Simulation summary

1. Ba6TeSe2S3 (space group C2/m), (100)-oriented surface, top layer BaSeS, then Ba, from the bulk band edges: r2SCAN+rVV10 ionization potential 4.29 eV
2. YPSe2S2 (space group P-1): r2SCAN+rVV10 bulk layer spacing d 6.83 Å, closest atomic contact between neighboring layers 3.62 Å
3. Lu0.125Gd0.875TaO4 (space group P2/c), random alloy: r2SCAN mixing energy 1.4 meV/atom, regular-solution interaction parameter 0.075 eV per shared site, net spin magnetization 0.00 μB/atom, D_calc 8.93 g/cm3, unit-cell volume increase over the Vegard value 0.0 %
4. Be2GeSiAs4 (space group I-4), neutral beryllium vacancy, 2a position, fractional coordinates 0, 0, 0, beryllium-rich environment: r2SCAN defect formation energy 2.67 eV
5. AuAsTe (space group P-1): r2SCAN+rVV10 volume 25.5 Å^3/atom
6. Sc2Te3 (space group Fddd), (103)-oriented surface, top layer Sc2Te3, then Sc2Te3: r2SCAN+rVV10 direction-averaged surface stress (tensile positive) 0.7 N/m
7. S2I2O11 (space group P2_1/c), hole trapped by its own lattice distortion: r2SCAN+rVV10 E_trap 0.92 eV, energy level above the valence band maximum 2.47 eV, lattice deformation energy 1.55 eV, hopping energy barrier E_hop 0.45 eV
8. SrAs2O6 (space group P-31m), Li on Sr's site: r2SCAN with HSE06 band edges no. of unpaired electrons for defect charge +1 0.00, no. of unpaired electrons for defect charge 0 1, no. of unpaired electrons for defect charge -1 0.00
9. MnGa3 (space group P4_2/mnm), neutral gallium vacancy, Wyckoff position 4c at (0, 0.5, 0), Ga-rich limit: r2SCAN defect formation energy 1.21 eV
10. YCuTe2 (space group P3m1), Ni on Cu's site: r2SCAN+rVV10 with HSE06 band edges (remark: further charges may be stable) acceptor ionization energy (−/0) 0.41 eV, (−/0) acceptor level below the conduction band 0.71 eV
11. aluminate sodalite Cd4Al6O12Te, (100)-oriented surface, top layer half a plane of Al, then 2 Cd: r2SCAN surface energy 1.64 J m-2
12. ZnAlAsSe (space group R3m), substitutional nitrogen on the selenium site, at the chemical potential limit most favorable to the defect: r2SCAN with HSE06 band edges defect formation energy with E_F halfway between the VBM and CBM 2.21 eV
13. Ca2Zr3O8 (space group C2/m), native calcium interstitial: r2SCAN with HSE06 band edges (remark: further charges may be stable) zero-phonon line for hole capture in charge state +1 4.46 eV, relaxation energy for hole capture in charge state +1 1.06 eV, average phonon energy ⟨ħω⟩ for hole trapping at a defect of charge +1 63 meV, lower bound on the Huang–Rhys factor S for hole capture in charge state +1 16.7, classical activation energy for non-radiative capture of a hole by the defect with charge +1 2.73 eV, PL band maximum ħω_max for radiative capture of a VBM hole in charge state +1 3.40 eV
14. BaCuScTe2Se (space group Cmcm), substitutional fluorine on the selenium site: HSE06 (remark: further charges may be stable) (0/+) donor level above the valence band 1.00 eV, donor ionization energy (0/+) 0.02 eV
15. monoclinic GaAlO3 (space group C2/m), substitutional silicon on the aluminum site, at the chemical potential limit most favorable to the defect: r2SCAN with HSE06 band edges (remark: further charges may be stable) defect formation energy with E_F halfway between the VBM and CBM 0.38 eV
16. D03 Fe3Si, dilute limit of La doping: r2SCAN (remark: it replaces Fe) ΔH_soln (at solute saturation) 5.39 eV, solute relaxation volume 14.3 Å³ per solute atom, μ_solute -0.1 μB